{"formula": "amorphous InGaZnO4 of low density (5.53 g/cm³)", "case": "O atom (of a hydroxyl; neighbours Ga at 1.92 Å (which has 4 O), Ga at 1.92 Å (4 O); H at 0.983 Å; 0.98 Å from the defect) at interstitial H (charge -1; as a hydroxyl; nearest metals Ga at 2.3 Å, Ga at 2.4 Å, Ga at 3.0 Å, Ga at 3.0 Å and Ga at 3.1 Å)", "xc": "r²SCAN", "remark": "not checked against measurements; a learned potential made the glass; metals trap two of the electrons, and in HSE06 such forms are almost never as stable as charge +1; includes a lasting rearrangement of the glass; without the cell's charged background, about 0.2 eV higher per unit of positive charge; with the core hole its sign may differ", "O 1s binding energy shift without final-state effects, relative to the O average in the defect-free film [eV]": 1.28, "initial-state O 1s core-level binding energy shift relative to the same atom in the defect-free structure [eV]": 1.70}
{"formula": "aqueous conversion of [Bi(C6H5O7)(H2O)4] (distorted capped trigonal prismatic, singlet, ligand bound by 1 alcohol O and 2 carboxyl O, protonated at carboxyl O) to [Bi(C6H5O7)(H2O)3] (octahedral, singlet, ligand bound by 1 alcohol O and 2 carboxyl O, protonated at carboxyl O)", "case": "balanced by liquid water; ligand, in any protonation state: citrate", "xc": "ωB97M-V/SMD//B3LYP-D4 with no outer waters", "remark": "not checked against measurements", "Gibbs energy change under standard-state conditions at 25 °C [kJ mol⁻¹]": -5.1}
{"formula": "amorphous In-Ga-Zn-O (In:Ga:Zn = 1:2:1)", "case": "O atom (bonded to 3 In and 1 Ga; 3.45 Å from the defect) at interstitial H (charge +1; as a hydroxyl; nearest metals Zn at 2.4 Å, Ga at 2.4 Å, In at 2.4 Å, Ga at 2.8 Å and In at 2.8 Å)", "xc": "HSE06 on r²SCAN geometries", "remark": "such values missed their lab check; a learned potential made the glass", "nuclear quadrupole coupling constant C_Q of ¹⁷O [MHz]": 1.37}
{"formula": "bixbyite In₂O₃", "sg": "Ia-3", "case": "platinum on the indium site (PtIn), S6-symmetric In site, charge +1, no free-carrier scattering, 1e20 defects/cm³", "xc": "r²SCAN + T-matrix and Boltzmann transport", "remark": "this method missed its lab check on dopants that give free carriers", "phonon thermal conductivity at 300 K with the defect's mass mismatch but unchanged force constants [W m⁻¹ K⁻¹]": 12.4}
{"formula": "gas-phase DEA reaction GaF(OH)₂ + e⁻ → Ga(OH)₂⁻ + F", "xc": "B2GP-PLYP-D3(BJ)//ωB97X-D3(BJ)", "remark": "not checked against measurements", "reaction threshold energy from thermochemistry at 0 K [eV]": 3.33}
{"formula": "RuCl⁺ + OH⁻ channel in the electron-impact ion-pair dissociation of gas-phase RuCl(OH)", "xc": "ωB97M-V//ωB97X-D3(BJ)", "remark": "not checked against measurements", "reaction threshold energy from thermochemistry at 0 K [eV]": 10.22}
{"formula": "the gas-phase dissociation CFCl2Br → CFCl2 + Br", "xc": "CCSD(T)//ωB97X-D3(BJ)", "remark": "not checked against measurements", "bond dissociation energy at 0 K [eV]": 2.51}
{"formula": "beta-SiC", "case": "native silicon interstitial (Siᵢ), 3C polytype, charge +1, spin 1/2, about Cs symmetry, nucleus: C with 4 Si at 1.75 to 1.93 Å, 1.75 Å from the atom with the most spin", "xc": "HSE", "remark": "this charge is never the stable one; the state is in doubt", "isotropic HFCC for ¹³C [MHz]": 15.1, "¹³C anisotropic hyperfine parameter b (A∥ = a + 2b) [MHz]": 2.82, "net spin within the atom's Voronoi cell [electrons]": 0.026, "integrated s spin density inside the atomic PAW sphere [electrons]": 0.002, "spin-up minus spin-down p occupation in the atom's PAW sphere [electrons]": 0.010}
{"formula": "amorphous SiO2 with 4.1 OH per nm²", "case": "reaction Ru(chd)(CO)3 → Ru(chd)(CO)2* + CO (Ru(chd)(CO)3 = tricarbonyl(1,3-cyclohexadiene)ruthenium) at a full inhibitor layer of acetic acid (bound by AcOH + OH* → C2H3O2* + H2O; 3.4 per nm²), less one molecule per cell,, 1.45 nm² cell, gas at 10 Pa", "xc": "transition-state theory on r²SCAN+rVV10", "remark": "not checked against measurements; one patch of a glass that a learned potential made; the slab has a lower form; with estimated vibrations", "log10(r_net / s⁻¹) per site at 150 °C, competing reactions neglected": -11.9, "log10(r_net / s⁻¹) per site at 250 °C, competing reactions neglected": -9.6, "log10(r_net / s⁻¹) per site at 350 °C, competing reactions neglected": -8.1}
{"formula": "P in place of one Ta atom 3.3 Å below the N-terminated ε-TaN(10-11) surface", "xc": "rev-vdW-DF2", "P height above the topmost atoms of the clean surface [angstrom]": -2.89, "off-site relaxation distance of phosphorus [angstrom]": 0.53, "shortest d(P–N) [angstrom]": 1.77, "QTAIM charge of P [e]": 1.50, "maximum atomic displacement d_max in the host [angstrom]": 0.40}
{"formula": "amorphous In-Ga-Zn-O (In:Ga:Zn = 1:1:2)", "case": "Zn atom (bonded to 4 O; 3.69 Å from the defect) at interstitial H (charge -1; as a hydroxyl; nearest metals Ga at 2.4 Å, In at 2.7 Å, In at 2.8 Å, Zn at 3.0 Å and In at 3.0 Å)", "xc": "HSE06 on r²SCAN geometries", "remark": "such values missed their lab check; a learned potential made the glass; it may ionize in a larger cell; metals trap two of the electrons, and in HSE06 such forms are almost never as stable as charge +1; includes a lasting rearrangement of the glass", "⁶⁷Zn quadrupolar coupling constant C_Q [MHz]": 22.3}
{"formula": "c-Si", "case": "complex of a substitutional zinc dopant and oxygen in an interstitial position (Zn_Si–Oᵢ), charge -1, spin 1/2, about Cs symmetry, nucleus: Si with 1 O at 1.63 Å, 2 Si at 2.32 Å and 1 Zn at 2.48 Å, with the most spin", "xc": "HSE", "remark": "the isotropic part lacks core polarization", "isotropic ²⁹Si hyperfine parameter A_iso [MHz]": -257, "anisotropic HF interaction constant b for ²⁹Si (defined by A∥ = a + 2b) [MHz]": -36.4}
{"formula": "amorphous Al2O3 with 7.2 OH per nm²", "case": "C atom (in C2H2; bonded to H and C, and to O of the surface) of reacted C2H2 (turned into C2H3O (with OH from the slab, on Al)), coverage 0.90 per nm²", "xc": "r²SCAN+rVV10", "remark": "one small patch, and a learned potential made the glass; the surface is metastable, as it has a lower form; other products may be lower", "interatomic distance between bonded C and H atoms [angstrom]": 1.09, "C-C bond distance [angstrom]": 1.33, "r(C_ads–O_surf) [angstrom]": 1.38, "Δz above the uppermost heavy atom of the adsorbate-free surface [angstrom]": 0.0}
{"formula": "zinc-blende AlP", "case": "boron on the aluminum site (BAl), neutral, 1e20 defects/cm³", "xc": "r²SCAN + T-matrix and Boltzmann transport", "remark": "this method missed its lab check", "phonon thermal conductivity at 300 K with the defect's mass mismatch but unchanged force constants [W m⁻¹ K⁻¹]": 90.8, "lattice thermal conductivity κ_L at 300 K including only the force-constant perturbation of the defect [W m⁻¹ K⁻¹]": 74.9}
{"formula": "tetragonal lanthanum palladium antimonide LaPd₂Sb₂", "sg": "P4/nmm", "case": "r2SCAN structure", "xc": "GGA-PBEsol", "Fermi velocity averaged over the Fermi surface [×10⁵ m/s]": 6.26}
{"formula": "one P atom in Mo(111) (substitutional site, top surface layer)", "xc": "BEEF-vdW on rescaled rev-vdW-DF2 geometries", "remark": "the same calculation in rev-vdW-DF2 missed its lab check on pure metals", "substitution energy of P for Mo (P referenced to gas-phase PH₃ minus 3/2 H₂, Mo to solid Mo) [eV]": -2.33, "E_seg (vs. equivalent site 5.2 Å deep, negative when this site is preferred) [eV]": -2.54}
{"formula": "Hf/N-terminated HfN(100) with adsorbed Hf(NH)Cl", "xc": "rev-vdW-DF2", "intramolecular N–H bond length of the adsorbed species [angstrom]": 1.02}
{"formula": "amorphous Ta2O5 with 4.7 OH per nm²", "case": "reaction O-H* + SiMe3(NMe2) → O-SiMe3* + HNMe2 (SiMe3(NMe2) = (dimethylamino)trimethylsilane), 1.27 nm² cell", "xc": "optB88-vdW//r²SCAN+rVV10", "remark": "r2SCAN+rVV10 missed its lab check on barriers; a lower path may exist; one patch of a glass that a learned potential made; the slab has a lower form", "activation energy from the adsorbed state [eV]": 0.52, "TS energy relative to separated reactants [eV]": -0.88}
{"formula": "the gas-phase reaction Al(N(CH3)2)3 → AlH(N(CH3)2)2 + CH3NCH2", "xc": "rev-vdW-DF2//PBE0-D3(BJ)", "remark": "the same calculation in ωB97M-V missed its lab check on main-group barriers", "ΔH‡(298 K), single step [kJ mol⁻¹]": 157.6}
{"formula": "TaN(001)/a-HfO₂/TaN(001) stack", "case": "Ta atom (bonded to 1 O at 2.15 Å and 5 N at 2.17 to 2.26 Å; in the electrode's outer plane) in a stack", "xc": "PBEsol ΔSCF on r²SCAN geometries", "remark": "atoms' shifts narrowly missed their lab check; one small model of the interface", "Ta 4f binding-energy shift from gaseous TaF₅ (Fermi-level reference for the solid, vacuum-level reference for the gas) [eV]": -11.29, "Ta 4f core-level shift relative to the mean binding energy inside the electrode [eV]": 0.05, "Ta 4f XPS shift (initial-state part, referenced to the average peak position inside the electrode) [eV]": 0.04, "final-state contribution to the Ta 4f core-level shift relative to the mean line inside the electrode [eV]": 0.01}
{"formula": "the gas-phase ion-pair formation e⁻ + SeMe(CF3) → SeMe⁺ + CF3⁻ + e⁻", "xc": "CCSD(T)//ωB97X-D3(BJ)", "remark": "not checked against measurements", "reaction threshold energy from thermochemistry at 0 K [eV]": 9.87}
{"formula": "amorphous In-Ga-Zn oxide (In:Ga:Zn = 1:3:6)", "case": "O atom (bonded to 1 Ga and 2 Zn; 2.18 Å from the defect) at interstitial H (charge -1; as a hydroxyl; nearest metals Zn at 2.4 Å, Zn at 2.4 Å, In at 2.6 Å, Zn at 2.7 Å and Zn at 2.7 Å)", "xc": "r²SCAN", "remark": "such values missed their lab check; a learned potential made the glass; metals trap two of the electrons, and in HSE06 such forms are almost never as stable as charge +1", "nuclear quadrupole coupling constant C_Q of ¹⁷O [MHz]": 3.99, "electric-field-gradient (EFG) asymmetry η": 0.51}
{"formula": "noncentrosymmetric orthorhombic Pca2₁ polymorph of HfO₂", "case": "(001) film at +3% biaxial strain, lowest unconstrained path found for polarization reversal in 32 formula units", "xc": "r²SCAN+rVV10", "cell volume per cation at the saddle point [Å3]": 34.85, "theoretical energy gap (at the transition state) [eV]": 5.03}
{"formula": "amorphous In-Ga-Zn-O (In:Ga:Zn = 2:2:1)", "case": "O atom (bonded to 2 In, 1 Ga and 1 Zn; to 1 In, 1 Ga and 1 Zn without the defect; 3.31 Å from the defect) at interstitial H (charge -1; as a hydroxyl; nearest metals Zn at 2.5 Å, In at 2.7 Å, Zn at 2.7 Å, In at 3.0 Å and Ga at 3.1 Å)", "xc": "r²SCAN", "remark": "such values missed their lab check; a learned potential made the glass; metals trap two of the electrons, and in HSE06 such forms are almost never as stable as charge +1; the sign means little, as η is near 1", "nuclear quadrupole coupling constant C_Q of ¹⁷O [MHz]": 3.73, "electric-field-gradient (EFG) asymmetry η": 0.92}